Calculated properties

Q: What does rVV10 give for CO2 (carbon dioxide) (No. 64) (at 2 GPa)?
A: The directional harmonic mean hole mass ⟨1/mh*⟩⁻¹ is 2.375 m0.

Q: What does PBEsol give for antiperovskite FeCo3N (+2.4% uniaxial strain along [110], other dimensions held)?
A: The calculated E_gap is 0.00 eV.

Task: estimate the r2SCAN result for Rb2VCl2Br4 (No. 139) (spins parallel).
Answer: largest single-site spin moment (m_max) 1.029 μB

Q: What does r2SCAN give for CePtSi (No. 109) (at 1.5 GPa)?
A: The reflectivity at 589 nm is 55.25 %, the index of refraction at 589 nm is 2.464, the absorption index k at 589 nm is 3.166, the index of refraction at 193 nm is 1.554 and the absorption index k at 193 nm is 1.983.

Task: estimate the r2SCAN result for Mg2YbWO6 (R3) (on the lattice of Mg2ScWO6).
Answer: mean NN distance 1.972 angstrom and mean bond length between the Yb site and its 6 nearest neighbours 2.306 angstrom

Q: What does r2SCAN give for La3Cu (No. 62) (+1.5% biaxial strain in the (001) plane)?
A: The density of states within about 0.4 eV of the Fermi energy is 1.212 states/eV per atom, the strain energy Es is 2.233 meV/atom and the mean in-plane stress (negative in compression) is 0.782 GPa.

Q: What does vdW-DF-cx give for Ta2Ir5Mn (No. 38)?
A: The net spin moment is 0.30 μB/atom.

Task: estimate the r2SCAN result for TaNbMn2Cr2 (No. 44) (remark: doubtful).
Answer: net spin moment 0.51 μB/atom

Q: What does PBEsol give for MnIrCuZn (F-43m) (remark: not the ground state)?
A: The net spin moment is 0.95 μB/atom.

Q: What does r2SCAN give for LuScTl2Se4 (P2/m)?
A: The transverse acoustic velocity vT in polycrystalline form is 1.973 km/s and the θD^el is 217.0 K.

Q: What does r2SCAN give for Ru8Sn (No. 139) (remark: doubtful: it includes the strain energy of another functional's geometry)?
A: The E_f is 0.09 eV atom⁻¹.

Q: What does rev-vdW-DF2 give for Hf2SiGe (No. 47)?
A: The V/N is 18.4 Å3/atom.